Computed values

Task: estimate the r²SCAN result for ScAl3O6 (space group Cm).
Answer: net spin moment 0.00 μB/atom